{"formula": "FeIr₄Al₅ intermetallic", "sg": "P4/mmm", "xc": "DFT-r2SCAN", "ε_1 at 633 nm": 2.8, "optical dielectric constant (imaginary part, 633 nm)": 15}
{"formula": "Ca₃Ni₆SiB₂", "sg": "R-3m", "xc": "DFT-r2SCAN", "ε_1 at 633 nm": -4.8, "optical dielectric constant (imaginary part, 633 nm)": 12}
{"formula": "WMo₅ intermetallic", "sg": "C2/m", "xc": "DFT-r2SCAN", "ε_1 at 633 nm": 3.5, "optical dielectric constant (imaginary part, 633 nm)": 31}
{"formula": "CaCo4P2", "sg": "P42/mnm", "xc": "DFT-r2SCAN", "ε_1 at 633 nm": -3.5, "optical dielectric constant (imaginary part, 633 nm)": 20}
{"formula": "C14 TiZn₂", "sg": "P6₃/mmc", "xc": "DFT-r2SCAN", "ε_1 at 633 nm": -3.4, "optical dielectric constant (imaginary part, 633 nm)": 19}
{"formula": "CaCo2BP", "sg": "I4mm", "xc": "DFT-r2SCAN", "ε_1 at 633 nm": 0.73, "optical dielectric constant (imaginary part, 633 nm)": 19}
{"formula": "La₃NiZn₃ intermetallic", "sg": "Imm2", "xc": "DFT-r2SCAN", "ε_1 at 633 nm": -7.0, "optical dielectric constant (imaginary part, 633 nm)": 17}
{"formula": "Ba₃Ni(CN)₃", "sg": "P6₃/m", "xc": "DFT-r2SCAN", "ε_1 at 633 nm": 1.9, "optical dielectric constant (imaginary part, 633 nm)": 7.9}